Computed values

monoclinic (P21/c) Hf0.5Zr0.5O2 with Y on 6.25% of the cation sites and compensating vacancies on 1.56% of the O sites, clamped to the polar phase's (001) plane at +1% biaxial strain, in its own lowest orientation, one quasi-random Hf15Zr15Y2O63 cell; DFT (PBEsol) (remark: not checked against measurements); total energy difference with respect to the Pca2_1 ferroelectric film: -43.3 meV per formula unit
reaction RuOF4(g) + 3 H2(g) → Ru(s) + H2O(g) + 4 HF(g); CCSD(T) with measured sublimation enthalpies; 298 K reaction enthalpy: -6.49 eV